RuCp2 adsorbed on hydroxylated monoclinic HfO2(001), with 7.6 bridging OH per nm², intact molecule, surface coverage 0.95 nm^-2 by ωB97M-V//r2SCAN+rVV10 (remark: not checked against measurements) -> adsorption energy, defined as E(adsorbate/surface) − E(surface) − E(free adsorbate) -0.81 eV
AlOs (Pm-3m), bound N–vacancy pair, with the vacancy on the Os site,, N coordination: 2 Al + 3 Os by r²SCAN (remark: not checked against measurements) -> binding energy E_b between the vacancy and the N interstitial (zero-point vibrations omitted, positive if binding is favourable) 0.67 eV, vacancy trapping energy of interstitial nitrogen with zero-point correction (positive when trapping is favorable) 0.67 eV
anatase-phase TiO2 with 2 La substituted for Ti and 1 O atom removed in a cell of 12 formula units, energetically preferred among sampled configurations, mechanically free by HSE06 on r2SCAN+rVV10 geometries (remark: the same calculation in r2SCAN+rVV10 missed its lab check; the rutile cell is probably only metastable; the rutile cell is partly reconstructed; the rutile cell can't hold a distortion that may lower it; the anatase cell is partly reconstructed; these methods wrongly put other TiO2 phases below rutile) -> total energy with respect to the rutile phase -112.4 meV per formula unit
polar orthorhombic (Pca21) Hf0.5Zr0.5O2 with Ga on 6.25% of the cation sites and compensating vacancies on 1.56% of the O sites, (001) film at +2% biaxial strain, one quasi-random Hf15Zr15Ga2O63 cell by r²SCAN (remark: not checked against measurements) -> a-axis lattice parameter 5.369 Å, cell parameter b 5.139 Å, lattice parameter c 5.021 Å
otherwise unpassivated GaN(10-10) surface, reaction N2H4(g) + H* → N2H3* + H2(g) (exchange with a surface group; the molecule's H atom bonds to the surface group's H atom, and the rest of the molecule stays on the surface) at a surface Ga atom, periodic surface cell, 1.32 nm² by transition-state theory on HSE06-D3(BJ)//r2SCAN+rVV10 (remark: not checked against measurements; the barrier may be largely the molecule's release from another site) -> log10 of the rate in s⁻¹ per unoccupied site for gas-phase reactant at 1 Torr crossing the barrier at 700 °C 1.2, log10 of the rate in s⁻¹ per unoccupied site for gas-phase reactant at 1 Torr crossing the barrier at 900 °C 1.3, log10 of the rate in s⁻¹ per unoccupied site for gas-phase reactant at 1 Torr crossing the barrier at 1100 °C 1.4, log10 of the surface reaction rate constant in s⁻¹, starting from the adsorbed state, at 700 °C 2.8, log10 of the surface reaction rate constant in s⁻¹, starting from the adsorbed state, at 900 °C 4.6, log10 of the surface reaction rate constant in s⁻¹, starting from the adsorbed state, at 1100 °C 6.0
the gas-phase reaction Al(CH3CH(CH3)O)I2 → Al(CH3CHO)I2 + CH3 by r2SCAN+rVV10//PBE0-D3(BJ) (remark: not checked against measurements) -> ΔH_r(T = 298 K) 327.5 kJ mol⁻¹
gas-phase reaction Mo(MeCp)(CO)2(NO) + Si(NH2)4 → Mo(NH2)(CO)2(NO) + Si(NH2)3(cyclo[C(CH3)CHCHCHCH]), second reactant: a molecular model of an amino group; surface modeled: silicon nitride by ωB97M-V//ωB97X-D3(BJ) (remark: not checked against measurements; another of the model's groups binds in the highest saddle, which may lie too low) -> enthalpy change at 298 K from the separated reactants to the singlet activated complex of step 1 of 2 154.7 kJ mol⁻¹
zinc-blende GaAs (F-43m), interstitial C, charge +1, spin 1/2, about C2v symmetry, nucleus: As with 4 Ga at 2.43 to 2.46 Å, 5.55 Å from the atom with the most spin, mean of 4 alike by HSE (remark: the isotropic part lacks core polarization; in a test radical the isotropic part was over 25% off the all-electron value) -> smallest-magnitude principal value of the ⁷⁵As hyperfine tensor 13.5 MHz, principal HFCC A(⁷⁵As), intermediate in magnitude 14.1 MHz, ⁷⁵As A-tensor principal value A_3 (ordered by increasing magnitude) 26.5 MHz